DFT results

Task: estimate the RPBE//rev-vdW-DF2 result for an adlayer of iPr-amd on Al-terminated Ni2Al3(10-11) (1.93 nm² cell, iPr-amd: N,N'-diisopropylacetamidinate) (remark: not checked against measurements; a forced packing, past saturation).
Answer: adlayer energy of formation normalized per adsorbate, 2.6 adsorbates per nm², reference gases CH₄, NH₃ and H₂ 9.87 eV